[hybrid DFT (HSE06)] Sr2Zn3O5 (space group Immm): average volume per atom = 13.0 Å^3/atom